Computed values

r2SCAN+rVV10 run on AcBrS [No. 29] finished: net spin moment = 0.00 Bohr magnetons per atom
r2SCAN+rVV10 run on CuMo2N3 [No. 187] finished: net spin moment = 0.00 Bohr magnetons per atom
r2SCAN run on AsFeZr [No. 189] finished: net spin moment = 0.00 Bohr magnetons per atom
r2SCAN run on Dy2Ge5Ir3 [No. 72] (remark: 4f moments left out) finished: net spin moment = 0.00 Bohr magnetons per atom
r2SCAN run on Ge3NdRh [No. 107] (remark: 4f moments left out) finished: net spin moment = 0.00 Bohr magnetons per atom